First-principles data

Crystal; Symmetry; Case; Functional; Remark; Result
Cu4ZnAl3; Pmma, #51; Sn replacing Al (site 1 of 3), 1 of 12 replaced; PET-OMat-S (machine-learned potential); -; substitution energy 1.3 eV
LaFeSn3 (100); I4mm, #107; film 9.3 angstroms in thickness; vdW-DF2; doubtful: it includes the strain energy of another functional's geometry; surface formation energy 0.4 J/m2
Nb2PdAl3; P63/mmc; Ti substituting for Nb, 1 in 12; DFT-PBEsol; -; density of states within about 0.4 eV of the Fermi energy 0.503 states/eV per atom
Ba4TeSeH4; Cmmm, #65; -; DFT-r2SCAN; -; atomic volume 26 Å3/atom
rutile (TiO2); -; Ca replacing Ti, 1 of 16 replaced; DFT-r2SCAN; doubtful: the moment doesn't fit the electron count, so bands are partly filled on this k-mesh; "net μ_spin per cell 0.889 μB; largest local spin magnetic moment μ_spin 0.088 μB"
HfZr2NbS8; C2/m, #12; sheet, 1 layer thick; rev-vdW-DF2; -; calculated band gap Eg 0.0 eV
Fe2IrAl3; P4/mmm; (110) surface, 8.2 Å film; DFT-HSE06; -; "density of states within about 0.2 eV of the Fermi energy 0.159 states/eV per atom; spin polarisation near the Fermi level 29.98 %; largest local spin magnetic moment μ_spin 3.017 μB"
Zr4C3P; R-3m, #166; neutral Zr monovacancy (3-fold site), supercell of 32 atoms; DFT-r2SCAN; -; maximum host-atom displacement Δr_max 0.135 Å